Calculated properties

* bare (110)-oriented tantalum surface, ordered monolayer of the carboxylic acid C19H38O2 (R-COOH → RCOO* + ½ H2, R = octadecyl): r2SCAN+rVV10 on rev-vdW-DF2 geometries (remark: not checked against measurements; a small difference, which magnifies errors; at one density or more, a carboxylate has bent over, and binds through its carbon too) grafting energy per additional molecule between grafting densities of 3.72 and 4.35 nm⁻² (negative = favourable) -3.4 eV, grafting energy per additional molecule between grafting densities of 4.35 and 5.21 nm⁻² (negative = favourable) -4.3 eV
* bare (0001)-oriented titanium surface, ordered monolayer of the amine C12H27N (R-NH2 → RNH2*, R = dodecyl), molecular coverage 4.49 nm⁻², 1 per periodic cell: BEEF-vdW on rev-vdW-DF2 geometries (remark: not checked against measurements; r2SCAN+rVV10's magnetism here may be an artefact; without spin, though the layer may be magnetic) ΔE_rxn per molecule (vs uncoated surface + gas, negative if favourable) -1.66 eV
* hydroxylated cubic bixbyite In2O3(111) (3.4 bridging OH/nm²), C atom (in C8H25HfN4; bonded to 3 H and N; one of 8 alike) of reacted Hf(NMe2)4 (turned into C8H25HfN4 (with H from the slab, on In and O)), coverage 0.56 × 10¹⁴ cm⁻²: PBEsol ΔSCF on r2SCAN+rVV10 geometries (remark: its lab check passed, but had no case like this; other products may be lower) C 1s BE (vs. E_vac of the adsorbate-free surface, one-point calibration to experiment) 289.84 eV
* HCOOH adsorbed on Mo(110) already carrying 1.8 CH2CHCHCH2 adsorbates per square nanometre, 1.12 nm² surface supercell: rev-vdW-DF2 (remark: this method missed its lab check on clean surfaces; the layer has a lower arrangement that the search missed) ΔE_ads (negative for stable adsorption) -1.63 eV, coverage-induced change in adsorption energy from the clean surface (positive if weaker) 0.06 eV
* initially bare rutile TiO2(110), after adsorbing 5.2 HBr per nm², 1.15 nm² cell: r2SCAN+rVV10 (remark: a rebuilt layer, which a real surface needn't reach; sensitive to the slab's thickness) dbb(O–Ti), mean over intact back bonds, after modification, surface O bonded to 1 added H 1.963 Å
* Al1 C1 Ti2 [P63/mmc, #194], zinc on the carbon site: optB86b-vdW on r2SCAN geometries (remark: not checked against measurements) solution energy of Zn relative to bulk Zn and diamond 5.49 eV
* HfSiO4 [I41/amd], vanadium (V, which isn't a vacancy) on Hf's site: DD-RSH-CAM (remark: less sure for a partly filled d or f shell; a charge may not be stable; the carriers may be the host's own; this method missed its lab check) (3-/2-) thermodynamic transition level above the valence band edge 8.71 eV, (3-/2-) thermodynamic transition level below the conduction band edge 0.18 eV
* α-cristobalite SiO2(101) with 2.4 OSiMe3 and 2.4 OH per nm², C atom (in a molecule with no bond to the surface; bonded to O and 2 C; one of 2 alike) of intact adsorbed acetylacetone (enol), coverage 0.61 per nm²: HSE06 ΔSCF on r2SCAN+rVV10 geometries (remark: not checked against measurements; one of several forms of this termination; at best metastable, as a reacted form is lower) core-level C 1s binding-energy shift relative to C bonded to O and 2 C in gaseous Hacac, C-O 1.25 Å, C-C 1.43 to 1.50 Å -0.42 eV
* Hf(N(CH3)2)2(NH2)Cp adsorbed on Hf/N-terminated HfN(100): rev-vdW-DF2 d_max(C-C) within the adsorbate 1.42 Å
* aqueous GeH2(SiH3)-OH + HF reaction (Ge–O cleavage, SiGe cluster model), associative attack at 1 molar etchant, with 3 more water molecules included explicitly: LC-ωPBE-D3(BJ)/SMD//B3LYP-D4 (remark: this method missed its lab check) relative Gibbs energy of the post-reaction complex (25 °C, separated reactants as zero) 13.6 kJ mol⁻¹
* gaseous In(SiCl3)Cl2, name: dichloro(trichlorosilyl)indium: binary-encounter-Bethe (BEB) theory on G0W0 levels//ωB97X-D3(BJ) (remark: not checked against measurements) total ionization cross section at an incident electron energy of 12 eV 0.264 Å², total ionization cross section at an incident electron energy of 15 eV 3.05 Å², total ionization cross section at an incident electron energy of 20 eV 8.73 Å², total ionization cross section at an incident electron energy of 30 eV 16.1 Å², total ionization cross section at an incident electron energy of 50 eV 22.1 Å², total ionization cross section at an incident electron energy of 70 eV 23.1 Å²
* amorphous HfO2/amorphous InGa3Zn2O8 heterostructure, added N atom (bonded to 1 O at 1.23 Å, 1 In at 2.30 Å and 1 Hf at 2.59 Å; 0.1 Å into the amorphous HfO2 from the interface) at an O vacancy with added N (charge +3; spin moment 2 μB; 0.1 Å into the amorphous HfO2 from the interface) in a stack: HSE06 (remark: one small model of the interface; includes a wider rearrangement of the stack; atoms move off their sites) ground-state N partial charge from intrinsic atomic orbitals -0.16 e
* HfZrO4 [Pc], Al on Hf's site next to Y on Hf's site, polar orthorhombic phase, Hf and Zr in alternate (001) planes, charge -1, spin 1/2, about C1 symmetry, nucleus: Al with 6 O at 1.90 to 2.01 Å, part of the defect, 1.9 Å from the atom with the most spin: PBEsol on HSE06 geometries (remark: this charge is never the stable one) quadrupole coupling constant CQ(²⁷Al) -4.39 MHz, spin density integrated over the atom's Voronoi cell -0.007 electrons
* α-quartz germanium dioxide, interstitial gold atom: r2SCAN with HSE06 band edges (remark: a lower state may be missing; such peaks were too low in GaN) peak emission energy Eem for hole capture at charge -1 (if radiative) 2.82 eV
* sphalerite zinc selenide, vacancy on the Se sublattice, defects of charge +2 at 1 × 10²⁰ cm⁻³, no scattering by free electrons or holes: PBEsol (partly with r2SCAN force constants) + T-matrix and Boltzmann transport (remark: the same calculation in r2SCAN missed its lab check on dopants that give free carriers; the defect's scattering is probably a little low; a lower structure may have been missed; this charge state may not be the stable one) phonon heat conductivity at a temperature of 200 K 12.5 W m⁻¹ K⁻¹, phonon heat conductivity at a temperature of 400 K 7.45 W m⁻¹ K⁻¹, phonon heat conductivity at a temperature of 600 K 5.28 W m⁻¹ K⁻¹
* bilayer of WSSe (Se-W-S from the bottom) on WSSe (S-W-Se from the bottom) in AbA AbA stacking, compressed along the stacking direction at 2 GPa, stacking written bottom first, anions in caps: LDA (remark: not checked against measurements) energy (enthalpy) difference with respect to the AbA BcB configuration 130.91 meV per unit cell, interlayer spacing d (between the facing atomic planes) 3.545 Å
* diamond(100)-(2×1), with one H on each dimer atom, etch step Cl2(g) → 2 Cl (near the surface, with no covalent bond to it), with none of the surface's bonds parted (the first reaction of Cl2 near the C-C dimer bond of (*C)2(*CH)CH), 1.01 nm² cell: r2SCAN+rVV10 (remark: this method missed its lab check on barriers; a spin crossing wasn't calculated; another bond may react more easily; its electronic state is in doubt) activation energy from the adsorbed state 1.30 eV, ΔETS (relative to the separated reactants) 1.10 eV, reverse reaction barrier 0.07 eV, effective activation energy Ea,eff (largest uphill climb from any state to a later one) 1.30 eV
* amorphous gallium zinc oxide with an atomic Ga:Zn ratio of 1:1, Ga atom (bonded to 4 O; 3.78 Å from the defect) at interstitial H (charge +1; as a hydroxyl; nearest metals Ga at 2.4 Å, Ga at 2.4 Å, Zn at 2.5 Å, Zn at 2.6 Å and Zn at 2.9 Å): r2SCAN (remark: not checked against measurements; a learned potential made the glass; without the cell's charged background, about 0.2 eV higher per unit of positive charge; with the core hole its sign may differ) initial-state Ga 1s binding energy relative to the average for gallium in the defect-free film -0.14 eV, ΔEB(Ga 1s, initial state) with respect to the same site in the defect-free cell 0.02 eV
* amorphous In-Ga-Zn oxide (In:Ga:Zn = 1:1:4), O atom (neighbours Zn at 1.89 Å (which has 3 O), Zn at 1.99 Å (4 O), In at 2.22 Å (4 O), In at 2.35 Å (6 O); 2.11 Å from the defect) at an O vacancy with one H 3.6 Å away (charge 0; as H on metal; the missing O was bonded to 2 In and 2 Zn; the metals nearest to the vacant site are In at 1.9 Å, In at 2.2 Å, Zn at 2.3 Å, Zn at 2.5 Å and In at 3.5 Å): HSE06 on r2SCAN geometries (remark: a learned potential made the glass; it may ionize in a larger cell; this form is never the stable one in HSE06) spin-up minus spin-down s-electron count in the atomic PAW sphere 0.005 electrons, on-site p spin magnetisation within the PAW radius 0.060 electrons
* (100)-oriented t-ZrO2 (P42/nmc) between two nickel (001) electrodes shorted together, 8 cation planes thick, clamped to the polar phase's lattice, pseudocubic indices, fourfold axis in the plane along the polar phase's long axis, fcc Ni strained to fit the film, abrupt single-domain model, at the narrower of its two interfaces: r2SCAN+rVV10 (remark: not checked against measurements) areal density of O(film)–Ni(electrode) contacts 15.0 per nm², minimum O(film)–Ni(electrode) interatomic distance d_min 1.93 Å, average O–Ni contact length (O in the film, Ni in the electrode) 1.98 Å, areal density of Zr(film)–Ni(electrode) contacts 28.1 per nm², minimum Zr(film)–Ni(electrode) interatomic distance d_min 2.72 Å, average Zr–Ni contact length (Zr in the film, Ni in the electrode) 3.17 Å
* ZB indium phosphide, selenium–carbon complex (Se_{P}–C_{P}), charge 0, Cs symmetry, local vibrational mode: the highest of 3, mainly a stretch of In-C: RPBE at r2SCAN's lattice harmonic wavenumber for a supercell of 64 lattice sites with single-k-point sampling 536 cm-1
* Ru(0001) with no preadsorbed species, band of the umbrella of CH3 bonded to N (mixed with the antisymmetric deformation of CH3 bonded to Si; 2 modes per cell) at the reacting site after the step SiMe3* → SiMe2* + Me* (earlier: SiMe3(NMe2) dissociates at its bond to NMe2), 1.0 nm² supercell: r2SCAN+rVV10 (remark: not checked against measurements; the product may have lower forms) infrared band strength per cell for out-of-plane polarisation 1.7 km/mol
* clean Nb(110) surface after uptake of 9.8 I atoms/nm², removal of one surface atom as NbI(g), surface unit cell of 0.92 nm²: rev-vdW-DF2//r2SCAN+rVV10 (remark: not checked against measurements; a rebuilt layer, which a real surface needn't reach; an upper bound) E_rem, lowest value among the sites found, any ligands sourced from the surface 6.09 eV
* clean Ge(100)-p(2×2) with buckled dimers, O atom (in C4H10AlO; bonded to C and Al, and to Ge of the surface) of the adsorbed product of the step AlMe2(OiPr) → AlMe(OiPr)* + Me*, coverage 0.78 × 10¹⁴ cm⁻²: r2SCAN ΔSCF on r2SCAN+rVV10 geometries (remark: its lab check passed, but had no case like this; the product may have lower forms) O 1s BE (vs. E_vac of the adsorbate-free surface, one-point calibration to experiment) 537.15 eV